Computed values

At the DFT-r2SCAN level, RbBa2Os3O12 (space group R-3m) shows a Drude plasma energy ħΩ_p of 0.89 eV, a √⟨v_F²⟩ of 2.18 ×10⁵ m/s, an electrical resistivity times electron MFP of 143 ×10⁻¹⁶ Ω m², a min. plasma freq. of 0.16 eV, a largest principal value of ωp of 1.08 eV and a ρ0λ along the best axis of 96.9 ×10⁻¹⁶ Ω m².
According to DFT-r2SCAN, YbPt2Si2 (space group I4/mmm) has a Drude plasma energy ħΩ_p of 4.60 eV, a √⟨v_F²⟩ of 4.13 ×10⁵ m/s, an electrical resistivity times electron MFP of 10.6 ×10⁻¹⁶ Ω m², a min. plasma freq. of 4.09 eV, a largest principal value of ωp of 4.84 eV and a ρ0λ along the best axis of 10.0 ×10⁻¹⁶ Ω m².
According to DFT-r2SCAN, Co3Ni2Pt2 (space group C2/m) has a Drude plasma energy ħΩ_p of 5.15 eV, a √⟨v_F²⟩ of 3.81 ×10⁵ m/s, an electrical resistivity times electron MFP of 9.47 ×10⁻¹⁶ Ω m², a min. plasma freq. of 4.93 eV, a largest principal value of ωp of 5.51 eV and a ρ0λ along the best axis of 8.47 ×10⁻¹⁶ Ω m².
At the DFT-r2SCAN level, full-Heusler LiPd2Ge shows a Drude plasma energy ħΩ_p of 7.23 eV, a √⟨v_F²⟩ of 8.17 ×10⁵ m/s and an electrical resistivity times electron MFP of 7.87 ×10⁻¹⁶ Ω m².
According to DFT-r2SCAN, Ti4TaB6 (space group Cmmm) has a Drude plasma energy ħΩ_p of 3.80 eV, a √⟨v_F²⟩ of 3.67 ×10⁵ m/s, an electrical resistivity times electron MFP of 13.5 ×10⁻¹⁶ Ω m², a min. plasma freq. of 2.71 eV, a largest principal value of ωp of 5.13 eV and a ρ0λ along the best axis of 7.60 ×10⁻¹⁶ Ω m².
According to DFT-r2SCAN, Pd3Au2Bi2 (space group C2/m) has a Drude plasma energy ħΩ_p of 5.13 eV, a √⟨v_F²⟩ of 7.80 ×10⁵ m/s, an electrical resistivity times electron MFP of 15.3 ×10⁻¹⁶ Ω m², a min. plasma freq. of 3.99 eV, a largest principal value of ωp of 5.67 eV and a ρ0λ along the best axis of 12.9 ×10⁻¹⁶ Ω m².
According to r2SCAN+rVV10, SrSn4Se8 (space group R-3m) has a Drude plasma energy ħΩ_p of 2.40 eV, a √⟨v_F²⟩ of 4.11 ×10⁵ m/s, an electrical resistivity times electron MFP of 36.0 ×10⁻¹⁶ Ω m², a min. plasma freq. of 1.25 eV, a largest principal value of ωp of 2.81 eV and a ρ0λ along the best axis of 26.8 ×10⁻¹⁶ Ω m².
According to DFT-r2SCAN, Sr4PaNp3N8 (space group R-3m) has a Drude plasma energy ħΩ_p of 1.25 eV, a √⟨v_F²⟩ of 2.02 ×10⁵ m/s, an electrical resistivity times electron MFP of 67.0 ×10⁻¹⁶ Ω m², a min. plasma freq. of 1.07 eV, a largest principal value of ωp of 1.33 eV and a ρ0λ along the best axis of 55.6 ×10⁻¹⁶ Ω m².